Simulation summary

Task: estimate the r²SCAN+rVV10 result for a free-standing (010) slab of polar orthorhombic (Pca21) Hf0.5Zr0.5O2 with 6 cation layers (polar c axis, alternating Hf and Zr planes, under -1.5% biaxial strain, clean surfaces) (remark: not checked against measurements).
Answer: γ_surf (mean of both faces, relative to the equally strained crystal) 2.28 J m-2, energy difference ΔE relative to the undeformed monoclinic (P21/c) bulk crystal 669.0 meV per cation, parent-crystal energy at the film's strain, referenced to the bulk monoclinic P21/c phase at zero strain 58.9 meV per cation and vacuum-level difference ΔE_vac between the two sides (absolute value) 0.00 eV

Task: estimate the LDA result for rutile TiO2 with 2 Al for Ti and 2 Cl for O in 8 formula units (lowest arrangement found, stress-free, space group Cm, the ideal rutile cell's axes a ≤ b) (remark: not checked against measurements; the cell is polar, so this may be a frozen ferroelectric's response; undoped rutile TiO2 comes out much too soft; includes local shifts around the defects).
Answer: P_ionic from formal oxidation states 22.9 μC/cm²

Q: What does PBEsol ΔSCF on r²SCAN geometries give for a Zr atom (bonded to 4 O at 1.93 to 2.14 Å and 2 Pt at 2.78 to 2.93 Å; 2.3 Å into the amorphous ZrO2 from the electrode's outer plane) in a stack of pair of Pt(111) electrodes separated by amorphous ZrO2 (remark: atoms' shifts narrowly missed their lab check; one small model of the interface; the shift's zero is unsure by a few tenths of an eV)?
A: The Zr 3d core-electron binding energy shift (ΔCEBE), zeroed at the mean for amorphous ZrO2 lying 3 to 5.5 Å from the metal is -0.62 eV, the Zr 3d core-level shift in the initial-state approximation with respect to the mean line in the amorphous ZrO2 between 3 and 5.5 Å from the metal is -0.27 eV and the final-state (relaxation) component of the Zr 3d chemical shift referenced to the mean peak position in amorphous ZrO2 at 3 to 5.5 Å from the metal is -0.35 eV.

Task: estimate the HSE06 result for N_O in cuprite (Cu2O) (global-minimum configuration found for each charge state) (remark: the supercell may bias an open shell's anisotropy; not checked against measurements).
Answer: ΔE^f (q = 0, hydrostatic, ΔV/V_0 = -1.5%) -18 meV, ΔE^f (q = 0, hydrostatic, ΔV/V_0 = +1.5%) 18 meV, ΔE_f at -2% biaxial strain in the (001) plane, lowest-energy defect orientation, q = 0 -41 meV, ΔE_f at +2% biaxial strain in the (001) plane, lowest-energy defect orientation, q = 0 -59 meV, change in defect formation energy at -1% strain under uniaxial stress along [110] for charge state 0, most favorable orientation -13 meV and change in defect formation energy at +1% strain under uniaxial stress along [110] for charge state 0, most favorable orientation -10 meV

Task: estimate the rev-vdW-DF2//r²SCAN+rVV10 result for the reaction [C4H11NSi]H* + RuO4 → [C4H11NSi]ORuO2(OH)* at a full inhibitor layer of bis(dimethylamino)dimethylsilane (bound by SiMe2(NMe2)2 + H* → SiC4H12N* + C2H7N; 0.7 per nm²) on model SiOCH: methylated a-SiO2, 2.8 Si-CH3 nm⁻², 1.4 OH nm⁻² (in-plane cell area 1.45 nm²) (remark: not checked against measurements; one patch of a glass that a learned potential made; the slab may have a lower form).
Answer: transition-state energy relative to the separated reactants -0.14 eV, activation energy from the adsorbed state 0.27 eV and energy of the adsorbed products relative to the separated reactants -1.20 eV

Task: estimate the rev-vdW-DF2 result for CH3C(CH2)CH3* → CH3C(CH)CH3* + H* on the Si-terminated (10-11) surface of hexagonal MoSi2 (remark: this method missed its lab check).
Answer: activation energy from the adsorbed reactant 0.69 eV and transition-state energy referenced to the vapour-phase reactant -0.63 eV

Task: estimate the LAK on r²SCAN geometries result for a Zn atom (bonded to 4 O; 3.25 Å from the defect) at interstitial H (charge +1; as a hydroxyl; nearest metals Zn at 2.3 Å, In at 2.6 Å, Ga at 2.6 Å, Zn at 2.7 Å and In at 3.0 Å) in a-InGaZnO4 (cooling rate 270 K/ps) (remark: such values missed their lab check; a learned potential made the glass; the sign means little, as η is near 1).
Answer: C_Q (e²qQ/h) of ⁶⁷Zn -18.6 MHz

Task: estimate the r²SCAN on r²SCAN+rVV10 geometries result for a free-standing (110) film of 6 cation layers cut from tetragonal (P42/nmc) ZrO2 (indexed on a 3.6 × 3.6 × 5.2 Å cell, with 2 × (O replaced by 2 F) on each face per 26 Å² cell) (remark: not checked against measurements).
Answer: energy of the parent bulk crystal relative to the bulk monoclinic (P21/c) phase 79.8 meV per cation